Computed values

Within HSE, a defect pair of a Si monovacancy and a substitutional P impurity at the Si site in 4H-SiC (4H polytype, charge -1, spin 1, on the hexagonal site of Si and the quasi-cubic site of Si, about Cs symmetry, nucleus: P with 4 C at 1.69 to 1.86 Å, part of the defect, 3.73 Å from the atom with the most spin) (remark: the isotropic part lacks core polarization) is found to have an isotropic hfcc a(³¹P) of -1.50 MHz and an axial hyperfine parameter b of phosphorus-31 (with A∥ = a + 2b) of 0.49 MHz.

A Ga self-interstitial in GaP (charge +2, spin 1/2, about Td symmetry, nucleus: P with 4 Ga at 2.33 to 2.37 Å, 4.57 Å from the atom with the most spin, mean of 12 alike) was studied in PBEsol on HSE06 geometries (remark: the isotropic part lacks core polarization; in a test radical the isotropic part was over 25% off the all-electron value), where its isotropic hfcc a(³¹P) equals 10.2 MHz and its axial hyperfine parameter b of phosphorus-31 (with A∥ = a + 2b) equals 2.07 MHz.

P on Si's site in α-quartz SiO2 (space group P3221) (charge 0, spin 1/2, about C2 symmetry, nucleus: P with 4 O at 1.59 to 1.67 Å, part of the defect and with the most spin) was studied in HSE (remark: this charge is never the stable one; the isotropic part lacks core polarization), where its isotropic hfcc a(³¹P) equals 3142 MHz and its axial hyperfine parameter b of phosphorus-31 (with A∥ = a + 2b) equals 138 MHz.

Within r2SCAN on HSE06 geometries, a defect pair of a substitutional P impurity at the Si site and a substitutional B impurity at the Si site in beta-Si₃N₄ (space group P6₃/m, No. 176) (charge -1, spin 1/2, about C1 symmetry, nucleus: P with 4 N at 1.67 to 1.79 Å, part of the defect and with the most spin) (remark: this charge is never the stable one; the isotropic part lacks core polarization) is found to have an isotropic hfcc a(³¹P) of 812 MHz and an axial hyperfine parameter b of phosphorus-31 (with A∥ = a + 2b) of 113 MHz.

Within HSE, a P self-interstitial in InP (charge +2, spin 1/2, about C3v symmetry, nucleus: P with 4 In at 2.50 to 2.57 Å, 4.93 Å from the atom with the most spin, mean of 3 alike) (remark: this charge is never the stable one; the isotropic part lacks core polarization) is found to have an isotropic hfcc a(³¹P) of 20.1 MHz and an axial hyperfine parameter b of phosphorus-31 (with A∥ = a + 2b) of 3.74 MHz.

A substitutional P impurity at the Al site in AlN (charge -1, spin 1/2, about Cs symmetry, nucleus: P with 2 N at 1.77 Å, part of the defect and with the most spin) was studied in r2SCAN on HSE06 geometries (remark: this charge is never the stable one; the isotropic part lacks core polarization), where its isotropic hfcc a(³¹P) equals 578 MHz and its axial hyperfine parameter b of phosphorus-31 (with A∥ = a + 2b) equals 220 MHz.

Within r2SCAN on HSE06 geometries, a defect pair of the H interstitial and a substitutional P impurity at the Si site in zinc-blende SiGe (an ordered alloy, charge +1, spin 1/2, about C3v symmetry, nucleus: P with 1 H at 1.50 Å and 3 Ge at 2.37 to 2.38 Å, part of the defect, 3.35 Å from the atom with the most spin) (remark: this charge is never the stable one; the isotropic part lacks core polarization) is found to have an isotropic hfcc a(³¹P) of 419 MHz and an axial hyperfine parameter b of phosphorus-31 (with A∥ = a + 2b) of 79.1 MHz.

Within DD-PBE0 on HSE06 geometries, a substitutional P impurity at the Al site in α-Al₂O₃ (charge -3, spin 1/2, about C1 symmetry, nucleus: P with 2 O at 1.87 to 1.94 Å, part of the defect and with the most spin) (remark: this charge is never the stable one; the isotropic part lacks core polarization) is found to have an isotropic hfcc a(³¹P) of 54.8 MHz and an axial hyperfine parameter b of phosphorus-31 (with A∥ = a + 2b) of 265 MHz.